Compound, Functional, Remark, Result
S0.7As0.23In0.07 glass, r2SCAN with HSE06's shift, "a learned potential made the glass; this method failed a lab check: Tauc gap, between like materials", calculated Tauc gap 2.12 eV
Te0.72Ge0.17Sb0.11 glass, r2SCAN with HSE06's shift, a learned potential made the glass, refractive index at 1550 nm 4.447